Simulation summary

[r2SCAN] Cs2CaSiO4 (I-4): density = 4.23 g cm⁻³, energy above the lowest-energy combination of other phases = 44 meV/atom, cohesive energy = 5.10 eV/atom